Simulation summary

r2SCAN+rVV10 predicts that a film of Ge2As2Te5(0001) (P-3m1) on TlErS2(0001) (R-3m) has a work of separation of 0.247 J/m², a shortest distance across of 3.72 Å and an interface dipole of 0.134 eV.

r2SCAN+rVV10 predicts that a film of dimolybdenum carbide (010) (Pbcn) on hafnium triselenide (001) (P21/m) has a shortest distance across of 2.52 Å.

r2SCAN+rVV10 gives the hafnium disulfide/platinum diselenide vdW heterojunction a binding energy of 14.2 meV/Å², a spacing of 3.39 Å and an interface dipole of 0.0455 eV.

r2SCAN+rVV10 predicts that a film of indium monoselenide (0001) (P63/mmc) on scandium vanadate (100) (I41/amd) has a work of separation of 0.251 J/m², a shortest distance across of 3.18 Å and an interface dipole of 0.0840 eV.